r2SCAN gives Cl replacing N (next to 1 Hf, 2 Mo and 3 Ti) in monoclinic Hf3Ti2MoN6 (space group No. 6) (x_Cl = 8.33%) a unit-cell parameter a of 5.500 Å, a lattice constant b of 3.145 Å, a lattice parameter c of 7.769 Å, an average distance from the impurity site to the 6 nearest atoms of 2.510 Å and a relative change in mean atomic volume of 4.891 %. PBE predicts that the (110) surface of HfSnS4 (space group Imma) (7.8 Å film) has a surface energy σ of 0.35 J/m^2. PBEsol gives trigonal SrInAs (space group No. 156) a single-crystal elastic constant C13 of 28.04 GPa, a single-crystal elastic constant C33 of 49.50 GPa and a single-crystal elastic constant C44 of 28.47 GPa. PBEsol gives tetragonal RuCuAl2 (space group No. 123) an average volume per atom of 13.1 A^3/atom.